Simulation summary

Calculations on the (110) surface of AgZnInSe3 (I-42d) with r²SCAN+rVV10 yield a surface energy σ of 0.5 J m-2.
With r²SCAN+rVV10, we obtain for a neutral vacancy on the Se sublattice (V_Se) in HfSe5 (#63) a net magnetic moment of the vacancy supercell relative to the pristine supercell of 0.00 Bohr magnetons.
With r²SCAN+U, we obtain for MgCoGe2O6 (#15) a ΔG_OH* of 0.58 eV, an OER overpotential of 0.88 V, a ΔG(OH* → O*) of 2.11 eV and an abs(ΔG_O* − ΔG_OH* − 1.6 eV) of 0.51 eV.
Calculations on AcIr2Al2 (#129) with r²SCAN yield a computed bandgap energy of 0.0 eV.
Calculations on CaIrZn3 (P4/nmm) with r²SCAN yield a mean atomic volume of 19 Å³ per atom.
With r²SCAN, we obtain for Y2CoGe6 (#225) a net magnetic moment μ of 0.0 μB per atom.
Calculations on Ta2Te3 (#12) with vdW-DF3-opt2 yield an E_form of -0.3 eV atom⁻¹.
With r²SCAN+rVV10, we obtain for Sc2Mg (Cmcm) an E_form of 0.0 eV atom⁻¹.